Calculations on the aqueous [Mg(C2HO4)(H2O)4]⁺ ion (octahedral, singlet, ligand bound by 2 carboxyl O, protonated at carboxyl O; ligand, in any protonation state: oxalate) with B3LYP-D4/C-PCM with 12 explicit outer waters yield a mean magnesium–carboxyl oxygen bond length of 2.118 Å, a mean Mg–O(H2O) bond length of 2.078 Å, a number of solute–outer water hydrogen bonds with the solute as donor of 8 and a total number of HBs accepted from the outer solvating waters of 4.